DFT results

According to hybrid DFT (HSE06), Ba4Sc3O10 in I4/mmm, No. 139 has a calculated band gap of 0.00 eV.

According to r²SCAN+rVV10, Rb6AtCl5 in C2/m, No. 12 has a mean Bader charge (Rb) of 0.84 e, a mean Bader charge (At) of -0.77 e and a mean Bader charge (Cl) of -0.86 e.

According to r²SCAN+rVV10, Fr4Ag6S5 in P31m, No. 157 has a volume of 33.7 Å³ per atom.

According to DFT (r2SCAN), Ba3SrTe2O9 in P-3m1, No. 164 (remark: metallic, and in good metals electrons carry most of the heat) has a bulk over shear modulus of 1.91, a longitudinal sound speed of 5.36 km/s, a transverse sound speed of 2.98 km/s, a mean sound speed of 3.31 km/s, a Debye temperature of 391 K and a minimum lattice thermal conductivity of 0.99 W/(m K).